DFT results

A (110) slab of tetragonal Sc4ZrAg5 [P4/mmm] (film 9.5 angstroms in thickness) was studied in r2SCAN, where its DOS within ~0.2 eV of EF equals 0.965 states/eV per atom. triclinic Cd5RuTe6 [P1] (near configuration) was studied in HSE12s, where its computed largest eigenvalue gap in the neighborhood of the Fermi level equals 0.442 eV and its computed energy of the lowest unoccupied state relative to the highest occupied state equals 0.442 eV.